Computed values

At the r2SCAN+rVV10 level, NbTeSeBr2 [#12] shows a mass density of 5.54 g/cm3, an E_compound − E_competing phases of 38 meV atom⁻¹ and a cohesive energy per atom of 3.79 eV per atom.
According to r2SCAN+rVV10, TlAuSe2 [#127] has a mass density of 8.72 g/cm3, an E_compound − E_competing phases of -15 meV atom⁻¹, a cohesive energy per atom of 3.14 eV per atom and a total density of states (TDOS) at E_F of 0.06 per eV per atom.
According to DFT (r2SCAN), Ca2CoAlO5 [#1] has a mass density of 3.91 g/cm3 and a cohesive energy per atom of 5.68 eV per atom.
At the r2SCAN+rVV10 level, Na3BP2 [C2/c] shows a mass density of 1.76 g/cm3, an E_compound − E_competing phases of 48 meV atom⁻¹ and a cohesive energy per atom of 3.23 eV per atom. In the lab, Na3BP2 (monoclinic, P21/c) shows a density of 1.696 g/cm³ (single crystal, X-ray density).
At the r2SCAN+rVV10 level, KMgInSb2 [#67] shows a mass density of 4.33 g/cm3 and a cohesive energy per atom of 2.68 eV per atom.
According to DFT (r2SCAN), CsSn2BS6 [#1] has a mass density of 3.63 g/cm3, an E_compound − E_competing phases of 23 meV atom⁻¹ and a cohesive energy per atom of 3.80 eV per atom.
At the DFT (r2SCAN) level, CuMnO3 [Im-3] shows a mass density of 6.09 g/cm3, an E_compound − E_competing phases of 94 meV atom⁻¹, a cohesive energy per atom of 4.54 eV per atom and a total density of states (TDOS) at E_F of 0.61 per eV per atom.
At the DFT (r2SCAN) level, PbTa2S3 [#187] shows a mass density of 9.31 g/cm3, an E_compound − E_competing phases of 24 meV atom⁻¹, a cohesive energy per atom of 5.60 eV per atom and a total density of states (TDOS) at E_F of 0.22 per eV per atom.
According to DFT (PBE), sodium lanthanum titanate [#74] has a mass density of 4.42 g/cm3, an E_compound − E_competing phases of 306 meV atom⁻¹ and a cohesive energy per atom of 6.19 eV per atom.
At the DFT (r2SCAN) level, LiCu5Si2 [R-3m] shows a mass density of 6.79 g/cm3, an E_compound − E_competing phases of 50 meV atom⁻¹, a cohesive energy per atom of 3.91 eV per atom and a total density of states (TDOS) at E_F of 0.22 per eV per atom.
At the DFT (r2SCAN) level, Lu3NiAl5 [P-62m] shows a mass density of 7.06 g/cm3, an E_compound − E_competing phases of -7 meV atom⁻¹, a cohesive energy per atom of 4.55 eV per atom and a total density of states (TDOS) at E_F of 0.27 per eV per atom.
According to r2SCAN+rVV10, NaTcCl6 [#148] has a mass density of 2.93 g/cm3, an E_compound − E_competing phases of 53 meV atom⁻¹, a cohesive energy per atom of 3.14 eV per atom and a total density of states (TDOS) at E_F of 0.42 per eV per atom.